DFT results

crystal  system  theory  remark  EB(O 1s) (adsorbate-free surface E_vac = 0, calibrated to one experimental line) [eV]  O 1s BE shift from the substrate signal [eV]
hydroxylated α-cristobalite SiO2(101) (single silanols, 4.9 OH/nm²)  O atom (in C8H21HfN2O2; bonded to H and C; accepting 2 H bonds from O, donating an H bond to O) of the adsorbed product of the step O-Hf(NEtMe)3* + glycol → O-Hf(NEtMe)2(OCH2CH2OH)* + HNEtMe (earlier: Hf(NEtMe)4 binds at O-H and loses NEtMe as HNEtMe), adsorbed at an areal density of 0.61/nm²  PBEsol ΔSCF on r²SCAN+rVV10 geometries  its lab check passed, but had no case like this; the product may have lower forms  539.14  1.20